Simulation summary

Pt2Au (I4/mmm) was studied in HSE06, where its formation energy equals 0.0 eV per atom.

PbGeTe4 (I422) was studied in LDA, where its formation energy equals 0.0 eV per atom.

Within r²SCAN, SrPdBi2O6 (R3) is found to have a formation energy of -1.4 eV per atom.

Ag2ZnBr4 (I-4) was studied in r²SCAN, where its formation energy equals -0.8 eV per atom.